Compound  Space group  Functional  Remark  Highest Γ-point phonon frequency [cm⁻¹]
MgN2  I4/mmm  PET-MAD-S 1.6 (machine-learned potential)  without LO-TO splitting  1635